Task: estimate the r2SCAN+rVV10 result for ZnO(101̄0) (P6₃mc) with a Nb₂C(100) (Pnma) overlayer.
Answer: minimum atom–atom distance between film and substrate 1.97 Å and potential step due to the interface dipole -1.21 eV

Task: estimate the r2SCAN+rVV10 result for PbSe(111) (Fm3̄m) with a Ni₂Ge(101) (Pnma) overlayer.
Answer: minimum atom–atom distance between film and substrate 2.29 Å and potential step due to the interface dipole 1.00 eV